Calculated properties

DFT (r2SCAN) run on Ge (space group Fd-3m), periodically ordered alloy containing 1 C_Ge per 16 Ge lattice sites, neutral Ge15C cell of symmetry F-43m, in tension along [111], other stresses relaxed finished: length of the most stretched Ge–C bond at 12.5% tensile strain = 2.943 Å, length of the most stretched Ge–C bond at 15% tensile strain = 3.313 Å, length of the most stretched Ge–C bond at 17.5% tensile strain = 3.625 Å, length of the most stretched Ge–C bond at 20% tensile strain = 3.899 Å